Calculated properties

## β-Si3N4 in P63/m, Ir on Si's site, charge -1, spin 1, about Cs symmetry, nucleus: Si with 4 N at 1.67 to 1.79 Å, 2.8 Å from the atom with the most spin
HSE06 results
remark: the ground state is unsure; the isotropic part lacks core polarization
principal ²⁹Si hyperfine value (smallest in size): 2.86 MHz
principal ²⁹Si hyperfine value (middle in size): 5.07 MHz
principal ²⁹Si hyperfine value (largest in size): 5.36 MHz